First-principles data

Task: estimate the hybrid DFT (HSE06) result for trigonal AlAu₆La₂ [P-3m1] (-0.8% strain applied along the [0001] axis).
Answer: theoretical energy band gap 0.00 eV

Q: What does MACE-MPA-0 (machine-learned potential) give for monoclinic MoWRuO₈ [Cm] ((100) biaxial strain, ε = -0.75%)?
A: The ΔE vs. the undeformed cell is 2.173 meV atom⁻¹ and the avg. in-plane stress (+ = tension) is -2.534 GPa.

Task: estimate the DFT (r2SCAN) result for cubic SiO₂ [Ia-3d] ((111) biaxial strain, ε = +0.75%).
Answer: ΔE vs. the undeformed cell 0.820 meV atom⁻¹ and avg. in-plane stress (+ = tension) 1.064 GPa

Task: estimate the DFT (r2SCAN) result for monoclinic NbBiCa₂O₆ [C2/m] (-1% strain applied along the [010] axis).
Answer: volume 13.9 Å^3/atom